Computed values

diffusion of the interstitial C along the (101)[010] symmetric tilt grain boundary in θ-CuAl2 by r2SCAN (remark: not checked against measurements; a lower structure of the clean boundary exists) -> migration barrier (along [010]) 2.01 eV, migration barrier (along [-101]) 2.01 eV, migration barrier in the easiest direction minus the bulk's 1.16 eV, migration barrier in the easiest direction minus the bulk's, plus the segregation energy 0.52 eV
α-cristobalite SiO2(101) with 4.9 OCH3 per nm², etch step (*O)3Si(OCH3) + HF(g) + NH3(g) → (*O)2SiF(OCH3) + *OH + NH3(g) (HF breaking the Si-O back bond, with NH3 as the proton's relay), 1.63 nm² cell by HSE06-D3(BJ)//r2SCAN+rVV10 with a CCSD(T) cluster correction (remark: not checked against measurements; a better way to the gas may need less) -> desorption energy of the gaseous product 0.48 eV
NNb2 in P-31m, added Sb atom, having taken the site of one N, which it pushed off by r2SCAN -> Bader charge of Sb -0.97 e, magnetic moment of Sb 0 μB, relaxation volume 29.0 Å³, shortest Sb-Nb distance 2.54 Å, shortest Sb-N distance 2.95 Å
MgO in Fm-3m, V_O–B_Mg, charge +1 by r2SCAN (remark: such values missed their lab check) -> initial-state O 1s binding-energy shift from the perfect crystal (one atom 3.7 Å from the defect's centre) 0.51 eV
chlorine incorporated in place of oxygen in a low-density amorphous InGaZnO4 network (mass density 5.53 g/cm³), at an O site originally bonded to Ga at 1.85 Å, Zn at 1.93 Å, In at 2.14 Å by HSE06 (remark: a learned potential made the glass; not checked against measurements; one site in one model; one of its charges may have a lower form; the ion has left its site, so it's more like an interstitial near a neutral vacancy; includes a lasting rearrangement of the glass) -> transition level below conduction band (+1/-1) -0.36 eV
HfF4 + CH3SH → Hf(CH3S)F3 + HF (gas-phase protonolysis) by ωB97X-D3(BJ) -> reaction entropy at 298 K and 1 bar -4.0 J/(mol K), zero-point contribution to the reaction enthalpy 0.3 kJ/mol
amorphous Ga2O3, O atom (of a hydroxyl; neighbours Ga at 1.89 Å (which has 4 O), Ga at 1.92 Å (4 O); H at 0.973 Å; 0.97 Å from the defect) at interstitial H (charge +1; as a hydroxyl; nearest metals Ga at 2.4 Å, Ga at 2.5 Å, Ga at 2.7 Å, Ga at 3.0 Å and Ga at 3.5 Å) by LAK with a full core hole on r2SCAN geometries (remark: such values missed their lab check; a learned potential made the glass; includes a lasting rearrangement of the glass) -> shift of the onset of the O K-edge absorption (relative to the same atom without the defect) 1.35 eV, shift of the centroid of the O K-edge absorption (relative to the same atom without the defect) 0.72 eV
SiTi in Pnma, vacancy-mediated nickel diffusion, on Si's site, paired with a vacancy of Si, axes b < c < a by r2SCAN (remark: not checked against measurements) -> solute-vacancy binding energy (positive if they attract) 0.12 eV